DFT results

Compound; Space group; System; Functional; Mixing energy [meV/atom]; ΔH_mix/[x(1 − x)] [eV per shared site]; Calculated density [g cm⁻³]; Departure of the cell volume from Vegard's law (positive if larger) [%]
B0.923Ga0.077N; F-43m; disordered solid solution; r²SCAN; 110.9; 3.124; 3.90; 0.5